Calculated properties

When gaseous Ni(CH3CH2O)Cl is calculated with ωB97M-V//ωB97X-D3(BJ), the ground-state spin degeneracy 2S+1 is 3. We ran ωB97M-V//ωB97X-D3(BJ) on gaseous W(PH2)Cl4 and found that its ground-state spin degeneracy 2S+1 is 2. We ran ωB97M-V//ωB97X-D3(BJ) on gaseous Mo(CH3N(CH3)NH)I3 and found that its ground-state spin degeneracy 2S+1 is 3.